Calculated properties

According to a mean-field microkinetic model on optB88-vdW//rev-vdW-DF2 (worse than guessing on published processes), thermal ALD of ZrAl3 on Al-terminated D0₂₃-ZrAl3(110) from ZrCl4, then Al(CH3)2Cl, then H2 (doses: 10 Pa for 2 s then 100 Pa for 10 s then 100 Pa for 10 s, with 5 s purges) (remark: this model missed its lab check; saturation is unsure, as dense layers rebuild the surface; no growth of ZrAl3, with solid ZrC favoured; that may be false, as this functional puts deposition too far uphill) has a net Al growth per cycle (100 °C) of 0.00 atoms/nm², a net Zr growth per cycle (100 °C) of 0.00 atoms/nm², a net Al growth per cycle (200 °C) of -0.027 atoms/nm², a net Zr growth per cycle (200 °C) of 0.00 atoms/nm², a net Al growth per cycle (300 °C) of 0.00 atoms/nm² and a net Zr growth per cycle (300 °C) of 0.00 atoms/nm².